Calculated properties

With RPBE-D3//r2SCAN+rVV10, we obtain for CO$_2$ on fluorinated monoclinic ZrO$_2$($\bar{1}$11) with 18.0 F/nm² (coverage 0.75 per nm², intact) (remark: not checked against measurements; the surface is metastable, as it has a lower form) an adsorption energy, defined as E(adsorbate/surface) − E(surface) − E(free adsorbate) of -0.05 eV.

Calculations on an O vacancy with added 2 H near the interface of HfO2/SiO2 on Si0.75Ge0.25(001) strained to Si (0.1 Å into the amorphous SiO2 from interface 1, the upper (001) face of Si0.75Ge0.25 against SiO2) with DFT-r2SCAN (remark: one site in one model; one charge is only metastable; the passivant doesn't stay bonded at the defect; its depth differs with its charge; the same calculation in HSE06 missed its lab check) yield a Fermi level position above the Si$_{0.75}$Ge$_{0.25}$ VBM where the stable charge state changes between +2 and +1 of -0.24 eV and a Fermi level position above the Si$_{0.75}$Ge$_{0.25}$ VBM where the stable charge state changes between +2 and 0 of -1.52 eV.

Calculations on N at the Mo(110)/β-Si$_3$N$_4$(0001) coincidence interface (one solute atom per 1.05 nm², matched at 15:2 surface cells, rotated by 19.5°, Si3N4 strained by 3.6% and 1.5%) with DFT-PBEsol (remark: the same calculation in r2SCAN missed its lab check; an idealized interface, with no sites tried inside the Si3N4; the fracture surfaces are metastable) yield a ΔW$_{sep}$ per solute atom (Rice-Wang), solute on the Mo fracture surface, negative for embrittlement of -0.63 eV.

With r2SCAN-D4//ωB97X-D3(BJ), we obtain for the dissociative attachment process e + SiH$_2$ClI → H⁻ + SiHClI in the gas phase (remark: not checked against measurements) a thermodynamic threshold energy at 0 K of 2.89 eV.

Calculations on the ligand transfer F* + HI → I* + HF, which hands I to a top Zn atom (originally bonded to 4 F and 1 O) on fluorinated ZnO(10$\bar{1}$0) in the wurtzite structure, 11.9×10¹⁴ F/cm² (1.34 nm² cell) with RPBE//r2SCAN+rVV10 (remark: not checked against measurements; the surface is metastable, as it has a lower form) yield a binding energy of the reactant on the surface before reaction (negative if bound) of 0.34 eV, an energy change of reaction, separated reactants to products after desorption of -0.60 eV, a ΔE from separated reactants to adsorbed products, prior to desorption of -0.33 eV and an energy change on desorption of the gaseous product of -0.27 eV.

With DFT-PBEsol, we obtain for a single Mo adatom on the Cu(100) surface alloy with 25 at.% In in the outermost layer (remark: not checked against measurements; the adatom is metastable, as it's lower once it enters or rearranges the surface; the adatom is partly embedded, or the surface buckles under it; functionals disagree on its spin; the added element's arrangement is assumed) an adatom migration barrier for hopping in the most favorable direction of 0.501 eV and an activation energy for adatom exchange with a surface atom of 0.188 eV.

With ωB97X-D3(BJ), we obtain for gaseous InMe(nBu)⁻ (singlet, anion of: butyl(methyl)indium) a q$_{Hirshfeld}$(In) of -0.16 e, a Hirshfeld partial charge on the methyl (Me) ligand of -0.40 e and a Hirshfeld charge on the butyl ligand of -0.44 e.

Calculations on the reaction Al(acac)(CH3)2* → Al(acac)(CH3)* + CH3* on Al-terminated RuAl(100) (acac: acetylacetonate) with harmonic transition-state theory on r2SCAN+rVV10//rev-vdW-DF2 (remark: the same calculation in rev-vdW-DF2 missed its lab check on barriers; no saddle, as the path falls straight to the products) yield a log10 of the forward rate coefficient in s⁻¹ at 200 °C of 8.3, a log10 of the forward rate coefficient in s⁻¹ at 300 °C of 8.9, a log10 of the forward rate coefficient in s⁻¹ at 400 °C of 9.4, a log10 of the reverse rate coefficient in s⁻¹ per surface site at 300 °C, for unit coverages of the reacting species of 9.0 and a log10 γ at 300 °C, γ = reaction probability per gas-surface collision of 0.0.

Calculations on an O vacancy in the near-interface region of amorphous HfO$_2$ on a single WS$_2$ layer (3.2 Å into the amorphous HfO2 from interface 1, at a site bonded to 3 Hf) with r2SCAN+rVV10 (remark: one site in one model; one charge is only metastable; the same calculation in HSE06 missed its lab check) yield a trap energy above the valence band of 1L WS$_2$, +1/0 transition of 2.38 eV.

Calculations on interstitial Ru in wurtzite CdS (P63mc) with DFT-HSE06 yield a shortest Ru–S bond length, q = +3 of 2.48 Å, a shortest Ru–S bond length, q = +2 of 2.56 Å, a shortest Ru–S bond length, q = +1 of 2.72 Å and a shortest Ru–S bond length, q = 0 of 2.41 Å.

With transition-state theory on r2SCAN+rVV10, we obtain for a single Ag adatom on the Mo(110) surface (remark: this method missed its lab check on barriers) a surface-diffusion hop rate per path, lowest-barrier direction, 25 °C of 4.8e+08 s⁻¹, a surface-diffusion hop rate per path, lowest-barrier direction, 100 °C of 2e+09 s⁻¹, a surface-diffusion hop rate per path, lowest-barrier direction, 250 °C of 1.1e+10 s⁻¹ and a surface-diffusion hop rate per path, lowest-barrier direction, 400 °C of 2.6e+10 s⁻¹.

With r2SCAN+rVV10, we obtain for the reaction O-H* + AlMe2(OiPr) → O-AlMe(OiPr)* + CH4 (first ligand exchange) on a-Ta$_2$O$_5$ with 4.7 OH/nm² (1.27 nm² cell) (remark: this method missed its lab check on barriers; one patch of a glass that a learned potential made; the saddle covers only part of the step) a surface reaction barrier from the adsorbed reactant, E$_{act}$ of 0.66 eV, a saddle-point energy relative to the separated reactants of -1.91 eV and an activation energy of the reverse reaction starting from the adsorbed products of 1.81 eV.

With transition-state theory on HSE06-D3(BJ)//r2SCAN+rVV10, we obtain for the reaction aniline → NHPh* + H* (by N-H scission, opening one of the surface's Si-O bonds) on (101) surface of α-cristobalite SiO$_2$ with 4.9 single Si-OH groups per nm² (1.63 nm² cell, gas at 10 Pa) (remark: r2SCAN+rVV10 missed its lab check on sticking probabilities; with estimated vibrations) a log k (base 10, k in s⁻¹) for the surface reaction from the adsorbed state at 250 °C of -7.6.

With HISS, we obtain for interstitial H next to interstitial H in monoclinic HfO2 (P21/c) (net spin 1 μB at charge +1 and 0 μB at charge 0, in a metastable form at charge +1) (remark: one charge is never the lowest (negative U); this method missed its lab check) a (+/0) defect level above the top of the valence band of 2.00 eV and a (+/0) defect level below the bottom of the conduction band of 4.57 eV.

With r2SCAN + T-matrix, we obtain for As on the In site in zinc blende InP (charge +2) (remark: not checked against measurements; the defect's scattering is probably a little low; a weak resonance can come from the cell's size) a phonon-scattering resonance frequency f$_{res}$ of 2.9 THz.

Calculations on the vapor-phase ligand metathesis of TiBr$_4$ with Al(C$_2$H$_5$)$_3$ giving Ti(C$_2$H$_5$)Br$_3$ and Al(C$_2$H$_5$)$_2$Br with PBE0-D3(BJ)//ωB97X-D3(BJ) (remark: not checked against measurements) yield an enthalpy of reaction at 298 K of -29.6 kJ/mol.

Calculations on self-trapped holes (a peroxide at charge +2) in amorphous In-Ga-Zn oxide (In:Ga:Zn = 1:3:6) (on atoms within a few Å of an O site at the top of the valence band, originally bonded to Ga at 1.87 Å, Zn at 1.94 Å, Zn at 1.95 Å, Zn at 2.24 Å, Fermi level at the conduction band minimum, against the perfect film) with HSE06 (relaxed in HSE06) (remark: a learned potential made the glass; not checked against measurements, and a related check on crystals missed; one site in one model) yield a ΔE$_f$ (charge +2) of 3.78 eV and a ΔE$_f$ (charge +1) of 2.23 eV.

With optB88-vdW//rev-vdW-DF2, we obtain for CH$_3$Br adsorbed on the silicon-terminated (021) face of the C49 polymorph of TiSi$_2$ (a axis shortest, b axis longest) (remark: the same calculation in rev-vdW-DF2 missed its lab check) an energy of adsorption (negative = exothermic) of -0.41 eV and a reaction energy to form it from the gases CH$_4$, HBr and H$_2$ of 0.32 eV.

Calculations on the reaction Al-O + NH3 → Al-NH2 + H-O of one molecule with one Al-O bond in vitreous HfAl$_2$O$_5$ (at one 1.83 Å bond picked for a low transition state and for a low product, with the attacked Al bonded to 4 O, and the leaving O to 2 Al and 1 Hf at angles of 109° and 132° to the bond) with transition-state theory on r2SCAN+rVV10 (remark: not checked against measurements; a learned potential made the glass; other bonds change too; may be several orders of magnitude too high; the search is unsure in glasses with a metal; includes the molecule's move from another atom, where it may react more easily; no tunnelling or back reaction) yield an intrinsic rate constant at 25 °C with the molecule in place at the bond (log10 of the value in s⁻¹) of -0.1.

With PW6B95-D3(BJ)//ωB97X-D3(BJ), we obtain for the reactant complex of the gas-phase reaction Hf(CH3)2Cp2 + HOSiH2OSiH2OH → Hf(OSiH2OSiH2OH)(CH3)Cp2 + CH4 (singlet; path: proton relay through the neighboring OH; second reactant: a molecular model of a pair of neighbouring silanols; surface modeled: silica) (remark: not checked against measurements) a relative enthalpy ΔH at 298 K (isolated reactants taken as zero) of -32.8 kJ/mol.

With DFT-HSE06, we obtain for fluorine substituting for oxygen in amorphous indium zinc oxide with In:Zn = 1:5 (at an O site originally bonded to Zn at 1.96 Å, Zn at 1.98 Å, Zn at 2.00 Å, In at 2.23 Å, Fermi level at the conduction band minimum, against ½F2 and ½O2) (remark: a learned potential made the glass; not checked against measurements; one site in one model) a ΔE$_f$ (charge +1) of -0.96 eV.

With ωB97M-V//ωB97X-D3(BJ), we obtain for the gas-phase ion-pair dissociation e⁻ + GeOF$_2$ → GeOF⁺ + F⁻ + e⁻ (remark: not checked against measurements) a thermodynamic threshold energy at 0 K of 11.45 eV.

Calculations on an O atom (bonded to 1 In, 1 Ga and 1 Zn; 2.49 Å from the defect) at an O vacancy holding one H (charge +1; as H on metal; the missing O was bonded to 1 In, 1 Ga and 2 Zn; nearest metals Ga at 1.8 Å, Zn at 1.9 Å, In at 2.4 Å, Zn at 2.6 Å and Ga at 3.6 Å) in amorphous In-Ga-Zn-O (In:Ga:Zn = 1:3:2) with LAK on r2SCAN geometries (remark: such values missed their lab check; a learned potential made the glass) yield an electric quadrupole coupling constant C_Q of the O-17 nucleus of 4.11 MHz.

With r2SCAN+rVV10, we obtain for the reaction C2H5S* → C2H4 + SH* at a full inhibitor layer of ethanethiol (bound by EtSH → C2H5S* + ½ H2; 6.3 per nm²) on bare Ru(0001) (1.57 nm² cell) (remark: this method missed its lab check on layers' densities and losses; a higher saddle may lie on the way; the path was followed in a higher electronic state; the saddle covers only part of the step) an E$_a$ of 1.66 eV.